Task: estimate the r2SCAN result for quadruple perovskite Ru$_{4}$Cu$_{3}$CaO$_{12}$.
Answer: modulus of rigidity 98.8 GPa, Young modulus 260 GPa, ν 0.32, ρ 6.75 g/cc, bulk modulus 238 GPa and Ranganathan–Ostoja-Starzewski anisotropy index 0.34

Task: estimate the r2SCAN result for Sn$_{4}$Mn$_{4}$La$_{3}$ (Immm, No. 71).
Answer: modulus of rigidity 44.7 GPa, Young modulus 109 GPa, ν 0.22, ρ 6.76 g/cc, bulk modulus 65.3 GPa and Ranganathan–Ostoja-Starzewski anisotropy index 0.30